First-principles data

Crystal, Space group, Case, Theory, Remark, Result, expt.
tetragonal Nb8Si, #139, -, r2SCAN+SOC, -, density of states within about 0.2 eV of the Fermi energy 0.951 states/eV per atom, -
orthorhombic Hf2ScAs, #63, -, DFT (PBEsol), -, lowest zone-center optical phonon frequency (negative if imaginary) 74.09 1/cm, -
Cd4ZnSe3STe, C2, Imm2 order with 20% unlike pairs, hybrid DFT (HSE06), -, average volume per atom 28 A^3/atom, -
cubic Rh2CuS4, #227, at the lattice parameters of CuRh2Se4, SCAN, -, density of states within about 0.4 eV of the Fermi energy 0.632 states/eV per atom, -
tetragonal IrTi5, #123, -, DFT (r2SCAN), doubtful: it includes the strain energy of another functional's geometry, formation energy from the elements -0.3 eV/atom, -
rhombohedral As2Te3, #167, -, DFT (r2SCAN), -, formation energy from the elements 0.1 eV/atom, As2Te3 (C2/m): formation enthalpy = -37.656 kJ/mol (298.15 K)
RbBaTeF, P4/nmm, -, DFT (r2SCAN), -, average volume per atom 32 A^3/atom, -
cubic Ni3Sb, #221, -, DFT (r2SCAN), -, second-order elastic constant C44 74.40 GPa; Poisson's ratio from the Hill-averaged bulk and shear moduli 0.335; vL (polycrystal) 5.327 km s⁻¹; transverse elastic wave velocity in the polycrystal 2.655 km s⁻¹; Debye temperature from elastic constants 381.1 K, -